dehydrated amorphous SiO<sub>2</sub> with strained, exposed Si sites and 1.4 free OH/nm², surface Si atom (bonded to 4 O, and to C of the adsorbate; 1.4 Å below the adsorbate-free surface's top heavy atom) beside intact adsorbed HfCp2Me2, 0.69 nm⁻² coverage | HSE06 ΔSCF on r2SCAN+rVV10 geometries (remark: its lab check passed, but had no case like this; one small patch, and a learned potential made the glass; the surface is metastable, as it has a lower form; partly dissociated, with a bond stretched by over 18%; at best metastable, as a reacted form is lower) | core-level Si 2p3/2 binding energy (from the vacuum level of the adsorbate-free surface, calibrated to one measured line) 108.59 eV | core-level Si 2p3/2 binding-energy shift (relative to the substrate's own line) -0.26 eV
reaction Al(EtCp)* → Al* + (EtCp)* on Al-terminated Ni2Al3(10-11) | optB88-vdW//rev-vdW-DF2 (remark: the same calculation in rev-vdW-DF2 missed its lab check; DFT didn't follow the whole path) | activation barrier from the adsorbed reactant 0.54 eV | energy of the transition state relative to the gas-phase reactant -1.36 eV
ZrSiO<sub>4</sub> (zirconium silicate) (space group I4<sub>1</sub>/amd), interstitial Mn atom | DD-RSH-CAM (remark: a lower state may be missing; this method missed its lab check on levels) | zero phonon line (electron capture at charge +3) 5.56 eV | relaxation energy (electron capture at charge +3) 1.58 eV | mean phonon energy (electron capture at charge +3) 83 meV | lower bound on the Huang Rhys factor (electron capture at charge +3) 19.0 | classical barrier to nonradiative capture (electron capture at charge +3) 2.52 eV | emission peak if radiative (electron capture at charge +3) 3.99 eV
an intermediate of the gas-phase ligand exchange WO2Cl2 + BBr3 → WO2BrCl + BBr2Cl, singlet, with both the old and the new bonds | r2SCAN-D4//ωB97X-D3(BJ) (remark: not checked against measurements) | enthalpy at 298 K relative to the separated reactants 30.8 kJ/mol
2×1-reconstructed (100) face of germanium with one hydrogen atom chemisorbed on every dimer atom, band of the Ge-N stretch of N bonded to two C and Ge (mixed with the symmetric N-C stretch of CH3 bonded to N; one mode per cell) at the reacting site after the step Ge-H* + SiMe3(NMe2) → Ge-NMe2* + SiHMe3, in-plane cell area of 1.3 nm² | DFT-PBEsol (remark: the product may have lower forms) | mean length of the stretching bonds 1.858 Å
fluorinated alpha-Al<sub>2</sub>O<sub>3</sub>(0001), 15.3 F/nm², reaction Al(NH2)3* → Al vacancy + Al(NH2)3(g) at a top Al atom (originally bonded to 3 O and 3 F), surface area of 1.37 nm² per cell | HSE06-D3(BJ)//r2SCAN+rVV10 (remark: not checked against measurements) | desorption energy of the etch product 5.16 eV
fluorinated m-HfO<sub>2</sub>(-111) slab with 18.3 F atoms per nm² of surface, C atom (bonded to 3 H and Al; one of 2 alike) of intact adsorbed AlMe2Cl, 0.76 nm⁻² coverage | r2SCAN ΔSCF on r2SCAN+rVV10 geometries (remark: not checked against measurements; the surface is metastable, as it has a lower form; a bond of the surface opens) | core-level C 1s binding-energy shift (relative to C bonded to 3 H and Al in gaseous AlMe2Cl) -1.07 eV | initial-state part of the C 1s shift (relative to C bonded to 3 H and Al in gaseous AlMe2Cl) -0.17 eV | final-state (screening) part of the C 1s shift (relative to C bonded to 3 H and Al in gaseous AlMe2Cl) -0.90 eV
GaN (gallium nitride), complex of a native N interstitial and Ga-site Fe, charge +1, spin 5/2, about C1 symmetry, nucleus: Fe with 5 N at 1.90 to 2.03 Å, part of the defect and with the most spin | DFT-HSE06 (remark: transition-metal guests' couplings missed their lab check; a state with opposed spins is lower; not HSE06's ground state; the orbital term is left out, and may be large) | principal ⁵⁷Fe hyperfine value (smallest in size) -7.47 MHz | principal ⁵⁷Fe hyperfine value (middle in size) -12.2 MHz | principal ⁵⁷Fe hyperfine value (largest in size) -15.2 MHz | core-polarization part of the isotropic ⁵⁷Fe hyperfine coupling -24.6 MHz
reaction Ni(iPr-dad)2* → Ni(iPr-dad)* + iPr-dad* on Al/Ni-terminated NiAl(110) precovered with 7.3 CH3 per nm², 1.64 nm² cell, iPr-dad: 1,4-diisopropyl-1,4-diazabutadiene | rev-vdW-DF2 | Ni-N distance in the transition state (breaking bond) 2.69 Å | magnitude of the transition state's imaginary frequency (rigid slab) 87 cm-1 | net Bader charge on the adsorbate in the transition state 0.38 e | zero-point correction to the forward barrier -0.05 eV
F-43m InSb host with tellurium incorporated at 6.25% of the antimony lattice positions (9.0×10²⁰ cm⁻³), periodic doping, neutral charge state, lattice vectors held at pristine r2SCAN+rVV10 values, SOC off | DFT-r2SCAN (remark: the same calculation in HSE06 missed its lab check; the sampled k-points may miss some valleys) | Fermi level above the valence band edge 1.190 eV | rise of the absorption edge 1.158 eV | optical effective mass of the electrons 0.210 m_e | unscreened plasma energy 2.43 eV
HfSiO<sub>4</sub> (hafnium silicate) (space group I4<sub>1</sub>/amd), complex of Hf-site Ti and Si-site B, charge 0, spin 1/2, about Cs symmetry, nucleus: B with 3 O at 1.40 Å, part of the defect, 2.27 Å from the atom with the most spin | r2SCAN on HSE06 geometries (remark: a lower, rearranged state exists) | quadrupole coupling eQVzz/h of ¹¹B 3.44 MHz | net spin on the atom (in its Voronoi cell) -0.003 electrons
a-InGaO (In:Ga = 1:1), O atom (neighbours Ga at 1.82 Å (which has 4 O), Ga at 1.84 Å (4 O), In at 2.24 Å (6 O); 1.98 Å from the defect) at an O vacancy (charge +2; the missing O was bonded to 1 In and 2 Ga; nearest metals Ga at 2.2 Å, Ga at 2.3 Å, In at 2.5 Å, Ga at 2.8 Å and Ga at 3.6 Å) | r2SCAN with half a core hole (remark: such values missed their lab check; a learned potential made the glass) | shift of the onset of the O K-edge absorption (relative to the same atom without the defect) -0.02 eV | shift of the centroid of the O K-edge absorption (relative to the same atom without the defect) -0.23 eV
a-InGaO (In:Ga = 1:5), O atom (bonded to 3 Ga at 1.85 to 1.90 Å) (the 2nd highest in coupling of 3 such), undefected host, quenched structure no. 7 | HSE06 on r2SCAN geometries (remark: such values missed their lab check; a learned potential made the glass) | quadrupole coupling C_Q of ¹⁷O 6.09 MHz
AlH on Al/Ru-terminated RuAl(110) | rev-vdW-DF2 (remark: this method missed its lab check) | formation energy (against Al(s) and H2(g)) -1.29 eV
SiO<sub>2</sub>/GaN system (polar GaN orientations), Si atom (bonded to 1 H at 1.48 Å and 3 O at 1.62 to 1.63 Å; 2.6 Å from the defect's centre; 2.3 Å into the amorphous SiO2 from the interface at the Ga face (0001) of GaN) at an O vacancy (charge +2; 2.5 Å into the amorphous SiO2 from the interface at the Ga face (0001) of GaN) in a stack | DFT-HSE06 (remark: one small model of the interface; a bond of the stack has broken; this charge may be bound only by the small cell) | intrinsic-atomic-orbital (IAO) charge of Si (ground state) 1.56 e
Si-C bond breaking by aqueous N(CH<sub>3</sub>)<sub>4</sub>⁺ OH⁻ etchant in the Si(OH)<sub>2</sub>F-CH<sub>3</sub> cluster model of low-k carbon-doped oxide, 3 extra explicit H2O, [preassociated etchant] = 1 M, associative mechanism | B3LYP-D4/C-PCM (remark: this method missed its lab check; B3LYP-D4 and ωB97M-V disagree, so the saddle may be misplaced) | Gibbs energy rise at 25 °C (between the two points that set ωB97M-V's barrier) 162.1 kJ/mol
a-GaZnO (Ga:Zn = 1:1), O atom (bonded to 3 Ga at 1.85 to 1.95 Å), undefected host, quenched structure no. 7 | HSE06 on r2SCAN geometries (remark: such values missed their lab check; a learned potential made the glass) | quadrupole coupling C_Q of ¹⁷O 4.53 MHz
CHCCHCHCC adsorbed on Rh(100) | optB88-vdW//rev-vdW-DF2 (remark: the same calculation in rev-vdW-DF2 missed its lab check) | formation energy (against CH4(g) and H2(g)) 5.55 eV
Co/Si-terminated CoSi(100) with O in a subsurface interstitial position, O coverage 10.3 atoms/nm² (8 per cell), most weakly bound atom at its most stable subsurface site within 2.15 Å of the surface, the rest staying adsorbed | r2SCAN+rVV10 on rescaled rev-vdW-DF2 geometries (remark: the same calculation in rev-vdW-DF2 missed its lab check on pure metals; the slab may have a lower magnetic state; reference state: metastable, as a structure with a displaced host atom lies lower) | energy relative to O on the surface 1.30 eV
a-GaZnO (Ga:Zn = 2:1), O atom (bonded to 1 Ga and 2 Zn; 3.19 Å from the defect) at an O vacancy (charge 0; the missing O was bonded to 3 Ga; nearest metals Ga at 1.3 Å, Ga at 1.8 Å, Ga at 2.9 Å, Zn at 3.4 Å and Ga at 3.5 Å) | LAK on r2SCAN geometries (remark: such values missed their lab check; a learned potential made the glass; includes a lasting rearrangement of the glass) | quadrupole coupling C_Q of ¹⁷O 3.57 MHz
InAl<sub>3</sub>As<sub>4</sub> (indium aluminum arsenide) (space group P-43m), interstitial Ti atom, ordered alloy, under the most favorable growth conditions for the defect, Δμ_Ti = -1.36 eV relative to the elemental phase | r2SCAN with HSE06 band edges (remark: a lower state may be missing; an unsure finite-size correction; not checked against measurements) | formation energy with Fermi level at valence band top (charge +4) 0.69 eV | formation energy with Fermi level at valence band top (charge +3) 0.81 eV
gas-phase dissociation MnCp(CO)2(NH3) → MnCp(CO)(NH3) + CO | ωB97M-V//ωB97X-D3(BJ) (remark: not checked against measurements; the double hybrid and the other functionals disagree; a ground state's spin is unsure) | bond dissociation energy at 0 K 1.39 eV
diamond cubic Si (space group Fd-3m), S on Si's site next to S on Si's site, in its lowest form at each charge | DFT-r2SCAN | relaxation volume (charge +2, Fermi level at the valence band top) 1.3 Å³ | relaxation volume (charge +2, Fermi level at the conduction band bottom) -4.3 Å³ | slope of the formation energy with tensile biaxial strain in the (001) plane (charge +2, Fermi level at the valence band top) -10 meV/% | slope of the formation energy with tensile strain under uniaxial stress along [110] (charge +2, Fermi level at the valence band top, minimum over orientations) -73 meV/% | slope of the formation energy with tensile strain under uniaxial stress along [110] (charge +2, Fermi level at the valence band top, maximum over orientations) 63 meV/%
cubic La2O3 (space group Ia-3), Hf on La's site, on the 8a site with 6 O neighbours at a mean 2.45 Å | DFT-r2SCAN | distance from the Hf atom to its nearest neighbour, O (charge +1) 2.14 Å | displacement of the Hf atom from the lattice site (charge +1) 0.00 Å